Calculations on an adsorbed antimony cluster of 4 atoms on single-layer WS₂ (unreacted with the surface) with HSE06+D3(BJ)//r2SCAN+rVV10 (remark: the same calculation in r2SCAN+rVV10 missed its lab check; the flat form isn't level) yield an energy of the heaped or upright form less the flat-lying form of -1.62 eV.
Calculations on Re at the Mo/β-Si₃N₄ coincidence phase boundary, (110) plane of Mo against (0001) plane of β-Si₃N₄ (Mo replaced by a solute atom 1.2 Å from the interface, coverage one solute per 1.05 nm², 15 and 2 surface cells matched, relative rotation 19.5°, Si₃N₄ strained 3.6% and 1.5%) with r²SCAN (remark: not checked against measurements; an idealized interface, with no sites tried inside the Si3N4) yield an E_seg relative to a substitutional site in bulk Mo (negative if bound) of -0.45 eV.
With r2SCAN+rVV10//rev-vdW-DF2, we obtain for the reaction Al(C2H5)(acac)* → Al(C2H5)* + acac* on Al-terminated RuAl(100) (acac: acetylacetonate) (remark: this method puts whole depositions too far uphill) a reaction energy E_rxn, non-interacting separate adsorbates of 2.37 eV.
Calculations on cyclo[CH(SiH)CHCHCHCH] adsorbed on Si-terminated NbSi2(10-12) with r2SCAN+rVV10//rev-vdW-DF2 (remark: the same calculation in rev-vdW-DF2 missed its lab check) yield a formation energy E_f with respect to gaseous SiH₄, CH₄ and H₂ of 5.19 eV.
With DD-PBE0 on r2SCAN+rVV10 geometries, we obtain for Ba-doped SrTiO₃ perovskite (3 Ba replacing Sr per 4 f.u.) (lowest arrangement found, (001) film at +1% biaxial strain, space group Pmm2) (remark: not checked against measurements; for one orientation of the dopants) a calculated band gap Eg of 3.68 eV.
With r²SCAN, we obtain for an O atom (bonded to 2 In, 1 Ga and 1 Zn; 3.13 Å from the defect) at an O vacancy (charge +2; the missing O was bonded to 2 In and 1 Ga; nearest metals Ga at 2.4 Å, In at 2.5 Å, In at 2.5 Å, Ga at 3.0 Å and Zn at 3.1 Å) in a-InGaZnO₄ (remark: not checked against measurements; a learned potential made the glass; without the cell's charged background, about 0.2 eV higher per unit of positive charge; with the core hole its sign may differ) a ΔEB(O 1s, initial state) with respect to the pristine-film O average of -0.07 eV and an initial-state O 1s core-level binding energy shift relative to the same atom in the defect-free structure of 0.26 eV.
With r2SCAN+rVV10, we obtain for polar orthorhombic (Pca21) ZrO2 with Ba on 3.12% of the cation sites and compensating vacancies on 1.56% of the O sites ((111) film at +1% biaxial strain, one quasi-random Zr31BaO63 cell) a V/N_cation of 34.59 Å^3, a mean anion polar displacement (fluorite reference) of 0.281 Å and a σ∥ (mean in-plane stress, tensile positive) of 3.0 GPa.
Calculations on the reaction AsH3(g) → AsH2* + H* (dissociative adsorption) at the two atoms of one dimer (bare Ge and bare Ge) on clean Si₀.₅Ge₀.₅(001)-(2×1) strained to Si (−2.0%) (cell cross-section 2.36 nm² parallel to the surface) with r2SCAN+rVV10 (remark: one random arrangement of the alloy) yield a d(As-Ge) of the new bond, product of 2.44 Å and a d(H-Ge) of the new bond, product of 1.54 Å.
Calculations on yttrium on the hafnium site paired with an interstitial hydrogen atom in hafnium zirconate [Pc] (polar orthorhombic phase, Hf and Zr in alternate (001) planes, charge -2, C1 symmetry, local vibrational mode: the highest of 3) with PBEsol at r2SCAN's lattice yield a harmonic frequency of 1434 cm^-1.
Calculations on the reaction Si-O + H2O → Si-OH + H-O of one molecule with one Si-O bond in a-SiOC (9 at.% C, H-free, Si₄₂C₁₀O₆₄ supercell) (reactant geometry with the molecule by one typical bond, r(Si–O) = 1.61 Å, θ(Si–O–Si) = 129°, CN(attacked Si) = 4 O, CN(leaving O) = 2 Si) with r2SCAN+rVV10 (remark: the glass is a bond-switching model) yield a partial charge of the attacked silicon from Bader analysis of 3.27 e, a Bader charge on the leaving O atom of -1.63 e, a Bader charge of the molecule-derived O of -1.23 e and an AIM charge on the hydrogen atom being transferred of 0.62 e.
With PBEsol + a Boltzmann size-effect model, we obtain for CaNi2Ge2 [I4/mmm] (averaged over orientations, single crystal with fully diffuse surfaces) (remark: not checked against measurements; its bulk resistivity comes from a calculation that missed its lab check) a ρ_film (5 nm, 295 K) of 27.1 μΩ·cm, a ρ_film (10 nm, 295 K) of 22.2 μΩ·cm, a ρ_film (20 nm, 295 K) of 19.7 μΩ·cm and a ρ_film (50 nm, 295 K) of 18.3 μΩ·cm.
With scalar-relativistic CCSD(T), we obtain for an isolated neutral C–K atom pair (collision: head-on, energy: CM frame, electronic state: lowest found) (remark: not checked against measurements) a classical turning point at 1 eV of 1.774 Å, a classical turning point at 3 eV of 1.574 Å, a classical turning point at 10 eV of 1.234 Å, a classical turning point at 30 eV of 0.979 Å, a classical turning point at 100 eV of 0.742 Å and a classical turning point at 300 eV of 0.519 Å.
With r2SCAN + T-matrix and Boltzmann transport, we obtain for Gd on Ga's site in wurtzite GaN [P63mc] (neutral, 1e20 defects/cm³, 300 K, relaxation-time approximation) (remark: this method missed its lab check) a phonon frequency at 50% cumulative lattice thermal conductivity of 3.6 THz and a phonon mean free path Λ corresponding to a normalized cumulative thermal conductivity of 50% of 140 nm.
With rev-vdW-DF2, we obtain for the surface reaction SiCl₂CH₃* → SiClCH₃* + Cl* on the Si-terminated PtSi(011) surface (axes b < a < c) a dTS(Si-Cl), breaking bond of 2.65 Å, a magnitude of the TS imaginary frequency with the slab atoms held fixed of 81 cm^-1, a Bader charge on the adsorbate in the transition state (net) of -0.12 e and a change in forward activation energy on including zero-point energy of -0.03 eV.
Calculations on the reaction Mo(CO)* → Mo* + CO* on Mo/N-terminated β-Mo2N(001) with RPBE//rev-vdW-DF2 (remark: an earlier saddle may be higher) yield a forward barrier Ea,fwd, referenced to the adsorbed reactant of 0.40 eV.
With PBEsol, we obtain for the band of the skeletal bend at C bonded to Mo and O (mixed with the skeletal bend at Mo bonded to five C and O; skeletal bend at O bonded to C and Hf; the highest in wavenumber of 3 such; 2 modes per cell) at the reacting site after the step Mo(CO)6 → Mo(CO)5* + CO on hydroxylated (1̄11) surface of monoclinic HfO₂ with 2.3 terminal OH/nm² and 2.3 bridging OH/nm² (cell covering 1.3 square nanometres) (remark: not checked against measurements; the product may have lower forms) an integrated IR absorption intensity per cell, polarised along the surface normal of 1.3 km/mol.
Calculations on a C atom (bonded to 2 H and 2 C) of intact adsorbed EtCOOH on Ru(0001) with one hcp-bound O atom per four top-layer Ru atoms (2×2 periodicity) (areal coverage of 0.99 per square nanometer) with r2SCAN ΔSCF on r2SCAN+rVV10 geometries (remark: not checked against measurements) yield an initial-state part of the C 1s shift (relative to C bonded to 2 H and 2 C in gaseous EtCOOH, after adding the adsorbate-free surface's work function) of 1.00 eV.
With B2GP-PLYP-D3(BJ)//ωB97X-D3(BJ), we obtain for the gas-phase dissociative ionization e⁻ + TaPhF4 → TaF4 + Ph⁺ + 2 e⁻ (remark: not checked against measurements) a 0 K thermochemical threshold energy of 11.84 eV.
With r2SCAN+rVV10, we obtain for perovskite LaLuO3 ((001) film at -1% biaxial strain, space group P21/m) (remark: not checked against measurements) a strain energy with respect to the stress-free structure of 13.3 meV per formula unit and an average in-plane stress (tensile positive) of -2.9 GPa.
Calculations on the recoil ejection of Cl from the surface of HCl-modified Si(100) (1.7 HCl nm⁻² added to the bare p(2×2) buckled-dimer surface) (topmost Cl, bonded to 1 surface Si atom, initial velocity along the outward normal, 1.18 nm² supercell, T = 0 K) with r2SCAN molecular dynamics (remark: not checked against measurements) yield an estimated kinetic energy remaining in the outward motion of Cl once free of the surface, given a recoil of 5.04 eV of 0.14 eV and an estimated kinetic energy remaining in the outward motion of Cl once free of the surface, given a recoil of 6.06 eV of 1.39 eV.
Calculations on an adlayer of N(CH3)2 on Al/Sc-terminated Al3Sc(111) (1.16 nm² cell) with rev-vdW-DF2 (remark: not checked against measurements; the surface itself rearranges) yield a mean formation energy per adsorbate at 6.0 per nm², referenced to CH₄(g), NH₃(g) and H₂(g) of 1.59 eV.
With rev-vdW-DF2, we obtain for a parallel bilayer of BN sliding from Ab Bc to Ab Ca stacking (at +1% biaxial strain, sites lettered from the bottom, anions in capitals) (remark: the same calculation in r2SCAN+rVV10 missed its lab check; sensitive to the choice of valence shells) a Frenkel–Kontorova soliton width for a shear wall of 6.83 nm.
Calculations on an O atom (bonded to 2 In and 1 Zn at 1.91 to 2.12 Å) in amorphous oxide with a metal composition of In:Ga:Zn = 3:1:2 (defect-free quenched configuration #3) with r²SCAN (remark: such values missed their lab check; a learned potential made the glass; the sign means little, as η is near 1) yield an oxygen-17 quadrupolar coupling C_Q of 3.05 MHz and an electric-field-gradient (EFG) asymmetry η of 1.
With rev-vdW-DF2//r2SCAN+rVV10, we obtain for SiMe3Cl adsorbed on β-Si3N4(0001) with 6.0 F and 6.0 NH per nm² (coverage 0.67 per nm², intact) (remark: not checked against measurements) a binding energy to the surface (negative if bound) of -0.39 eV.
With ωB97X-D3(BJ), we obtain for gaseous HfF2(NMe2)2⁺ (doublet, cation of: bis(dimethylamido)difluorohafnium) a distance between the central Hf atom and a coordinating F atom of 1.903 Å, a shortest Hf–N bond length (central atom to ligand) of 1.984 Å, a longest center-to-ligand Hf–N distance of 2.174 Å, a ∠F–Hf–F of 124 degrees, a smallest F–Hf–N bond angle of 105 degrees and a maximum F-Hf-N angle of 112 degrees.
With r²SCAN, we obtain for gallium on the silicon site paired with an interstitial hydrogen atom in alpha-quartz silicon(IV) oxide (in the q = 0 charge state) an average Bader charge of 2 Si atoms 3.9 Å from the defect center of 3.26 e.
Calculations on the reaction Si-O + H2O → Si-OH + H-O of one molecule with one Si-O bond in amorphous Hf2Si2O5N2 (at one 1.59 Å bond picked as typical, with the attacked Si bonded to 4 O, and the leaving O to 1 Si and 1 Hf at an angle of 129° to the bond) with r2SCAN on r2SCAN+rVV10 geometries (remark: barely checked against measurements; a learned potential made the glass; probably about 0.2 eV too low, to judge by coupled cluster on molecules; the search is unsure in glasses with a metal; the attacked bond doesn't fully break) yield a transition state energy ETS (referenced to the free gas and pristine glass) of 2.26 eV.
With B2GP-PLYP-D3(BJ)//ωB97X-D3(BJ), we obtain for the gas-phase dissociative ionization e⁻ + Si(NHtBu)2 → Si(NHtBu) + NHtBu⁺ (rearranged) + 2 e⁻ (remark: not checked against measurements) a 0 K thermochemical threshold energy of 8.87 eV.
Calculations on the asymmetric 48.9° grain boundary (1 -4 0)/(-10 -2 7) (Σ51) in fluorite AuAl2 with PBEsol (remark: not checked against measurements) yield a grain boundary energy of 1 J m-2.
Calculations on the reaction Al(CH3)2Cl* → Al(CH3)2* + Cl* on Al-terminated γ-TiAl(110) precovered with 8.8 Cl per nm² (1.37 nm² of surface per periodic cell) with r2SCAN+rVV10//rev-vdW-DF2 (remark: the same calculation in rev-vdW-DF2 missed its lab check on clean surfaces' barriers; the barrier may be far too high, as the path may not begin at the reactant's lowest pose; the surface itself rearranges; counts from the reactant's rearranged layer; the search may have missed a lower arrangement of the layer; may include a further rebuilding of the surface; the layer is metastable; getting through the layer probably has a higher barrier; the slab's lower magnetic state isn't used) yield a transition-state energy relative to the gas-phase reactant of 0.59 eV.
With r2SCAN+rVV10, we obtain for Ge-doped t-ZrO₂ (P42/nmc, 6.25% Ge on cation sites) (epitaxially strained to the (001) plane of the polar phase at +3% biaxial strain, in its own lowest-energy orientation, single Zr₃₀Ge₂O₆₄ SQS) (remark: the tetragonal cell is distorted, and is tetragonal only on average) a V/N_cation of 35.51 Å^3 and a σ∥ (mean in-plane stress, tensile positive) of 4.2 GPa.
With r2SCAN+rVV10, we obtain for one Ne atom in fluorinated silica glass (SiOF) at 7 at.% F (simulated as Si₃₆F₈O₆₈) (one amorphous cell, at its Si8O8 ring bottleneck, nearest atom 2.38 Å from the center in the gas-free matrix, minimum penetrant–matrix distance Ne–O 2.58 Å) (remark: not checked against measurements; the glass is a bond-switching model) an ETS − E_gas for permeation (TS: highest point of the easiest path through the glass, gas: free-gas reference state) of 0.05 eV, an ETS − E_min for diffusion (TS: highest point of the easiest path through the glass, min: lowest-energy site) of 0.20 eV and a ZPVE contribution to the permeation energy barrier of 0.02 eV.